With LDA, we obtain for a gold dopant on a thallium site (AuTl) in cubic Cs2NaTlF6 (Fm-3m) (1 in 4) (remark: doubtful: it includes the strain energy of another functional's geometry) a ΔE_sub of 3.94 eV.
Calculations on tetragonal ZrRuPdGa (I-4m2) with r²SCAN yield a volume of 15.8 Å³ per atom.